Computed values

diamond-cubic Ge (Fd-3m), Cu on Ge's site, at the measured lattice, charge 0, spin 1/2, about Cs symmetry, nucleus: Ge with 1 Cu at 2.30 Å and 3 Ge at 2.45 Å, 2.3 Å from the atom with the most spin
functional: DD-PBE0 on HSE06 geometries
remark: probably depends on the cell's size; sensitive to the k-mesh
Voronoi atomic spin population ρ: 0.006 electrons

N2O over fluorinated c-In2O3(111) (bixbyite, 3.4 F_br per nm²), adsorbed as the whole molecule, 0.56 per square nanometre
functional: r²SCAN+rVV10
remark: not checked against measurements
energy of adsorption, negative when adsorption is favorable: -0.46 eV

α-GaN, Al_Ga-Be_i associate, charge +2, Cs symmetry, atom: the defect's Al, with 4 N and 1 Be as neighbours
functional: r2SCAN meta-GGA
remark: further local modes may be missing
largest principal self-force constant with all other atoms frozen: 28.7 eV/Å²
second-largest eigenvalue of the single-atom Hessian (all other atoms frozen): 24.0 eV/Å²
self-force constant along the softest principal axis with the rest of the lattice frozen: 13.6 eV/Å²

the reaction MoOI3* → MoOI2* + I* on Mo/Si-terminated tetragonal MoSi2(110)
functional: harmonic transition-state theory on optB88-vdW//rev-vdW-DF2
remark: the same calculation in rev-vdW-DF2 missed its lab check on barriers
log10(k_f/s⁻¹) at 200 °C: 9.8
log10(k_f/s⁻¹) at 300 °C: 10.3
log10(k_f/s⁻¹) at 400 °C: 10.6
base-10 logarithm of the per-site reverse rate constant in s⁻¹ at 300 °C and unit coverages: 10.8